First-principles data

ωB97M-V//r²SCAN+rVV10 gives O adatom on a bare InAs(110) slab (areal density of adsorbates: 0.64 nm⁻²) (remark: the same calculation in r2SCAN+rVV10 missed its lab check; a bond of the surface opens) an adsorption energy (negative if bound) of -3.96 eV and an adsorption energy (against half a free O2 molecule) of -1.29 eV.